Calculated properties

formula & space group & method & result \\
\hline
BaRhPt2Ga4 & R-3m & r²SCAN & wavelength (dip in reflectance) 430 nm; reflectance (dip in reflectance) 31 % \\
AcGaNpO₆ & No. 149 & r²SCAN & effective density of valence states at 300 K 2.4e+21 per cm³; distance to the next valence band of its spin 0.58 eV; distance to the valence top of the other spin 0.47 eV \\
FrLaS₂ & No. 194 & r²SCAN+rVV10 & calculated band gap 2.80 eV \\
CuZrS3 & P21/m & r²SCAN & field gradient Vzz (Cu) -4.11 ×10²¹ V/m²; field gradient's asymmetry (Cu) 0.68; quadrupole coupling size (Cu) 21.9 MHz; highest NQR line (Cu) 11.8 MHz; field gradient Vzz (Zr) 4.22 ×10²¹ V/m²; field gradient's asymmetry (Zr) 0.29 \\
Sc₆NiIn₂ & No. 189 & r²SCAN & width of hyperbolic range 0.00 eV; mean interband ε2 from 800 to 2500 nm 24 \\
Ca2NiO4 & I4/mmm & r²SCAN+U & absorption of a small sphere in water (400 to 700 nm) 23 μm²/μm³; absorption of a small sphere in water (700 to 1350 nm) 19 μm²/μm³ \\
BaGa₂SiS₆ & No. 1 & r²SCAN shifted to the HSE06 gap & refractive index at long wavelengths 2.27; electronic permittivity 5.17; refractive index at 589 nm 2.36; birefringence at long wavelengths 0.042; birefringence at 589 nm 0.050; Abbe number 20 \\
TiNbCP & P-6m2 & r²SCAN & states at the Fermi level per eV per atom of its element (Ti 3d) 0.35; states at the Fermi level per eV per atom of its element (Nb 4d) 0.44; states at the Fermi level per eV per atom of its element (C 2p) 0.036; states at the Fermi level per eV per atom of its element (P 3p) 0.039 \\